With r2SCAN meta-GGA, we obtain for the Ta₂Cr₂C₃ (0001) surface [#166] a specific surface energy of 1.58 J/m². Calculations on the α-strontium metatantalate (201) surface with r2SCAN meta-GGA yield a specific surface energy of 0.97 J/m². Calculations on the zirconium nickel tin half-Heusler (111) surface (no spin) with r2SCAN meta-GGA yield a specific surface energy of 1.89 J/m². With r2SCAN+rVV10, we obtain for the (110) surface of CsSbSe2 [P21/c] a specific surface energy of 0.24 J/m². With r2SCAN meta-GGA, we obtain for the La₄Cu₃Sb₈ (100) surface [#121] a specific surface energy of 0.81 J/m². With r2SCAN+rVV10, we obtain for the scandium(III) selenide (010) surface [#70] a specific surface energy of 0.61 J/m². With r2SCAN meta-GGA, we obtain for the (110) surface of ScTi9N9 [P-1] a specific surface energy of 1.58 J/m². With r2SCAN meta-GGA, we obtain for the (010) surface of wolframite-type MgWO4 [P2/c] a specific surface energy of 0.66 J/m². With r2SCAN meta-GGA, we obtain for the (041) surface of RbLuZnSe3 [Cmcm] a specific surface energy of 0.41 J/m². With r2SCAN+rVV10, we obtain for the (01-1) surface of Y2MoO3(SeO3)3 [P-1] a specific surface energy of 0.61 J/m². Calculations on the (010) surface of Cs2SiS3 [C2/m] with r2SCAN+rVV10 yield a specific surface energy of 0.25 J/m². Calculations on the strontium orthogermanate (10-1) surface [#14] with r2SCAN meta-GGA yield a specific surface energy of 0.81 J/m². Calculations on the Rb₂Tl₄O₇ (10-11) surface [#162] with r2SCAN+rVV10 yield a specific surface energy of 0.75 J/m². Calculations on the CuBe₂GaTe₄ (110) surface [#121] with r2SCAN meta-GGA yield a specific surface energy of 0.39 J/m². With r2SCAN+rVV10, we obtain for the Cu₂InS₃ (111) surface [#43] a specific surface energy of 0.67 J/m². With r2SCAN meta-GGA, we obtain for the Mn₃Fe (102) surface [#47] a specific surface energy of 1.87 J/m².